Formula & Symmetry & Theory & Remark & Formation energy referenced to the P4mm phases of Sr$_{2}$Ir$_{2}$GaGe and Sr$_{2}$Ir$_{2}$GaSi [meV per atom] \\
\hline
Ga$_{2}$Ir$_{4}$Sr$_{4}$SiGe & I4mm & HSE06 hybrid DFT & doubtful: it includes the strain energy of another functional's geometry & -0.938 \\